DFT results

Ca4 La1 Te5 (I4/mmm, no. 139) by r2SCAN+rVV10 -> ⟨V_Bader⟩(Ca) 14.9 Å³, ⟨V_Bader⟩(La) 24.2 Å³, ⟨V_Bader⟩(Te) 47.9 Å³
CaIn8 (I4/mmm) by r²SCAN -> CIELAB lightness 95, CIELAB red-green coordinate a* 0.00, colour coordinate b* 0.00, C* (CIELAB color) 1
Sr2NI (P63/mmc) by HSE -> calculated band gap Eg 2.82 eV
Br2 Cl4 Rb2 Tc1 (I4/mmm, no. 139) by r2SCAN+rVV10 -> mean atoms-in-molecules (AIM) charge on Rb 0.87 e, mean atoms-in-molecules (AIM) charge on Tc 1.62 e, mean atoms-in-molecules (AIM) charge on Br -0.51 e, mean atoms-in-molecules (AIM) charge on Cl -0.59 e
Zr4VNi4P4 (I4/m) by r²SCAN -> N_4d(EF) of Zr in states/(eV·Zr atom) 0.75, N_3d(EF) of V in states/(eV·V atom) 1.14, N_3d(EF) of Ni in states/(eV·Ni atom) 0.81, N_3p(EF) of P in states/(eV·P atom) 0.16
Ni2 Pt1 Zn3 Zr3 (P-62m, no. 189) by r²SCAN -> volume 16.1 Å3/atom
Ag6 Au1 Pd1 (P-6m2, no. 187) by r²SCAN (remark: metallic, and in good metals electrons carry most of the heat) -> bulk-to-shear modulus ratio 3.43, longitudinal wave velocity 3.76 km/s, shear wave velocity 1.72 km/s, mean sound velocity vm 1.94 km/s, Debye temperature θD 225 K, glass limit of κ_lat 0.61 W/(m K)
Mn1 P1 Ru1 (P-62m, no. 189) by r²SCAN -> bare Drude plasma energy 3.03 eV, unscreened plasma energy (minimum over polarisation directions) 2.17 eV, position of the lowest plasmon resonance 22.36 eV, αs (opaque sample) 49 %, visible light transmission (VLT) through a 10 nm film 20 %, spectral extent of optical hyperbolicity 0.11 eV
TlScIn2Br6 (R-3) by HSE -> calculated band gap Eg 3.24 eV
Bi1 O6 Y3 (Cmc21, no. 36) by r2SCAN shifted to the HSE06 gap -> a-axis refractive index at 589 nm 2.21, refractive index n along [010] at λ = 589 nm 2.27, nc(589 nm) 2.29
Ta6 Ti2 W1 (P-3m1, no. 164) by r²SCAN -> interband contribution to ε2 at 3 eV 17, interband contribution to ε2 at 5 eV 18
F6 K4 Mg1 (R-3c, no. 167) by r²SCAN -> E_f -3.20 eV atom⁻¹